## chalcopyrite cadmium tin diarsenide in #122
PET-OMat-S (machine-learned potential) results
minimum optical phonon frequency ω_min at the Γ point (imaginary modes negative): 30.98 cm-1

## monoclinic hafnium molybdate in #15
HSE06 hybrid DFT results
computed band gap Eg: 4.44 eV

## Ge2 Si1 in #156, biaxially strained by -0.75% in the (0001) plane
HSEsol results
computed minimum direct band gap: 1.541 eV

## Cu1 Rh1 Sc1 Si2 in #119
DFT (PBEsol) results
bulk modulus B0: 151 GPa

## Hf1 S5 Se1 Ti2 in #156
PBEsol+DMFT results
maximum PM-phase persistent d-shell moment: 0.000 μB
max. d-shell μ_inst: 1.454 μB
m*/m_band: 1.036

## Mg3CdO4 in P4/nmm
SevenNet-0 (machine-learned potential) results
G_VRH: 68.16 GPa
Young's modulus (Voigt–Reuss–Hill average): 178.4 GPa
elastic stiffness coefficient c11: 270.4 GPa
elastic stiffness coefficient c12: 101.9 GPa
elastic stiffness coefficient c13: 110.4 GPa
elastic stiffness coefficient c33: 217.4 GPa

## Cs1 S2 Tb1 in #194
DFT (PBEsol) results
magnetization M: 1.50 μB/atom

## BaCa2Mg6Sb6 in P-31m
r2SCAN meta-GGA results
directional harmonic mean hole mass ⟨1/mh*⟩⁻¹: 0.259 m_e
maximum phonon frequency at Γ (simulation cell): 259.0 cm-1
enthalpy of mixing ΔH_mix from the P3̄m1 end members CaMg₂Sb₂ and BaMg₂Sb₂: 16.19 meV atom⁻¹